DFT results

amorphous InGaO_x (In/Ga = 1/2), O vacancy (charge +1; the missing O was bonded to 3 Ga; nearest metals Ga at 1.6 Å, Ga at 1.8 Å, Ga at 2.1 Å, In at 3.1 Å and Ga at 3.6 Å); LAK on r2SCAN geometries (remark: not checked against measurements; a learned potential made the glass; it may ionize in a larger cell; this form is never the stable one in HSE06); In, Ga and H hyperfine-induced ESR width (SD of the full spectrum about its centre) 48.5 mT; RMS field spread σ<sub>B</sub> of the whole In, Ga and H EPR hyperfine pattern about its center of gravity (largest single-nucleus contribution excluded) 36.8 mT; participation ratio (PR) of the spin density as a fraction of a roughly 180-atom cell 0.060
amorphous 1:1:2 indium-gallium-zinc oxide, O vacancy with one H 2.1 Å away (charge 0; as H on metal; the missing O was bonded to 1 In, 1 Ga and 2 Zn; the metals nearest to the vacant site are Zn at 1.6 Å, Zn at 1.9 Å, In at 2.2 Å, Ga at 3.0 Å and Ga at 3.5 Å); HSE06 on r2SCAN geometries (remark: not checked against measurements; a learned potential made the glass; it may ionize in a larger cell; this form is never the stable one in HSE06); In, Ga and H hyperfine-induced ESR width (SD of the full spectrum about its centre) 25.3 mT; RMS field spread σ<sub>B</sub> of the whole In, Ga and H EPR hyperfine pattern about its center of gravity (largest single-nucleus contribution excluded) 13.0 mT; participation ratio (PR) of the spin density as a fraction of a roughly 160-atom cell 0.060
amorphous 5:1:3 indium-gallium-zinc oxide, O vacancy with one H 2.4 Å away (charge 0; as H on metal; the missing O was bonded to 2 In, 1 Ga and 1 Zn; the metals nearest to the vacant site are In at 2.0 Å, In at 2.0 Å, In at 2.6 Å, In at 3.3 Å and Ga at 3.5 Å); HSE06 on r2SCAN geometries (remark: not checked against measurements; a learned potential made the glass; the structure isn't a minimum in HSE06; it may ionize in a larger cell; this form is never the stable one in HSE06); In, Ga and H hyperfine-induced ESR width (SD of the full spectrum about its centre) 338.9 mT; RMS field spread σ<sub>B</sub> of the whole In, Ga and H EPR hyperfine pattern about its center of gravity (largest single-nucleus contribution excluded) 105.9 mT; participation ratio (PR) of the spin density as a fraction of a roughly 170-atom cell 0.055
amorphous 1:2:1 indium-gallium-zinc oxide, O vacancy with one H 3.4 Å away (charge 0; as H on metal; the missing O was bonded to 1 In, 2 Ga and 1 Zn; the metals nearest to the vacant site are In at 1.8 Å, Zn at 2.0 Å, Ga at 2.5 Å, Ga at 3.2 Å and Ga at 3.3 Å); HSE06 on r2SCAN geometries (remark: not checked against measurements; a learned potential made the glass; this form is never the stable one in HSE06); In, Ga and H hyperfine-induced ESR width (SD of the full spectrum about its centre) 549.1 mT; RMS field spread σ<sub>B</sub> of the whole In, Ga and H EPR hyperfine pattern about its center of gravity (largest single-nucleus contribution excluded) 4.8 mT; participation ratio (PR) of the spin density as a fraction of a roughly 170-atom cell 0.026
amorphous 1:3:6 indium-gallium-zinc oxide, O vacancy holding one H (charge 0; as H on metal; the missing O was bonded to 1 In, 2 Ga and 1 Zn; nearest metals Zn at 1.7 Å, Ga at 1.9 Å, Ga at 2.3 Å, In at 2.7 Å and Ga at 3.2 Å); r2SCAN (remark: not checked against measurements; a learned potential made the glass; it may ionize in a larger cell; this form is never the stable one in HSE06); In, Ga and H hyperfine-induced ESR width (SD of the full spectrum about its centre) 93.4 mT; RMS field spread σ<sub>B</sub> of the whole In, Ga and H EPR hyperfine pattern about its center of gravity (largest single-nucleus contribution excluded) 41.7 mT; participation ratio (PR) of the spin density as a fraction of a roughly 150-atom cell 0.054
amorphous 4:1:1 indium-gallium-zinc oxide, O vacancy with one H 4.2 Å away (charge 0; as H on metal; the missing O was bonded to 1 In and 2 Ga; the metals nearest to the vacant site are In at 1.9 Å, Zn at 2.0 Å, In at 2.4 Å, In at 2.5 Å and Ga at 3.4 Å); LAK on r2SCAN geometries (remark: not checked against measurements; a learned potential made the glass; the structure isn't a minimum in HSE06; this form is never the stable one in HSE06); In, Ga and H hyperfine-induced ESR width (SD of the full spectrum about its centre) 367.3 mT; RMS field spread σ<sub>B</sub> of the whole In, Ga and H EPR hyperfine pattern about its center of gravity (largest single-nucleus contribution excluded) 8.6 mT; participation ratio (PR) of the spin density as a fraction of a roughly 170-atom cell 0.041
amorphous GaZnO_x (Ga/Zn = 5/1), O vacancy with two H 2.3 and 2.4 Å away (charge +1; as H2; the missing O was bonded to 3 Ga; the metals nearest to the vacant site are Ga at 1.7 Å, Ga at 2.6 Å, Ga at 2.8 Å, Ga at 2.9 Å and Ga at 3.4 Å); LAK on r2SCAN geometries (remark: not checked against measurements; a learned potential made the glass; this form is never the stable one in HSE06); In, Ga and H hyperfine-induced ESR width (SD of the full spectrum about its centre) 166.6 mT; RMS field spread σ<sub>B</sub> of the whole In, Ga and H EPR hyperfine pattern about its center of gravity (largest single-nucleus contribution excluded) 4.2 mT; participation ratio (PR) of the spin density as a fraction of a roughly 170-atom cell 0.019
amorphous In-Ga-Zn oxide (In:Ga:Zn = 10:1:1), O vacancy holding one H (charge 0; as H on metal; the missing O was bonded to 3 In and 1 Ga; nearest metals Ga at 1.8 Å, In at 2.3 Å, In at 2.5 Å, In at 2.8 Å and In at 3.5 Å); HSE06 on r2SCAN geometries (remark: not checked against measurements; a learned potential made the glass; it may ionize in a larger cell; this form is never the stable one in HSE06); In, Ga and H hyperfine-induced ESR width (SD of the full spectrum about its centre) 716.5 mT; RMS field spread σ<sub>B</sub> of the whole In, Ga and H EPR hyperfine pattern about its center of gravity (largest single-nucleus contribution excluded) 19.7 mT; participation ratio (PR) of the spin density as a fraction of a roughly 180-atom cell 0.020
amorphous InGaZnO4 of low density (5.24 g/cm³), O vacancy with one H 2.5 Å away (charge 0; as H on metal; the missing O was bonded to 1 Ga and 2 Zn; the metals nearest to the vacant site are Ga at 1.7 Å, Zn at 1.8 Å, Zn at 2.2 Å, Ga at 3.5 Å and Zn at 3.6 Å); r2SCAN (remark: not checked against measurements; a learned potential made the glass; this form is never the stable one in HSE06); In, Ga and H hyperfine-induced ESR width (SD of the full spectrum about its centre) 41.6 mT; RMS field spread σ<sub>B</sub> of the whole In, Ga and H EPR hyperfine pattern about its center of gravity (largest single-nucleus contribution excluded) 6.6 mT; participation ratio (PR) of the spin density as a fraction of a roughly 170-atom cell 0.046
amorphous GaZnO_x (Ga/Zn = 1/5), O vacancy with one H 2.4 Å away (charge 0; as H on metal; the missing O was bonded to 1 Ga and 3 Zn; the metals nearest to the vacant site are Ga at 1.7 Å, Zn at 2.1 Å, Zn at 2.1 Å, Zn at 2.5 Å and Ga at 3.2 Å); HSE06 on r2SCAN geometries (remark: not checked against measurements; a learned potential made the glass; this form is never the stable one in HSE06); In, Ga and H hyperfine-induced ESR width (SD of the full spectrum about its centre) 89.1 mT; RMS field spread σ<sub>B</sub> of the whole In, Ga and H EPR hyperfine pattern about its center of gravity (largest single-nucleus contribution excluded) 1.1 mT; participation ratio (PR) of the spin density as a fraction of a roughly 150-atom cell 0.034